Computed values

With PBE, we obtain for LuCu2 (Imma) a ρ$_{calc}$ of 9.76 g/cm3, an energy relative to competing phases of -38 meV atom⁻¹, a cohesive energy E$_{c}$ of 4.01 eV per atom and a total density of states (TDOS) at E$_{F}$ of 0.53 per eV per atom.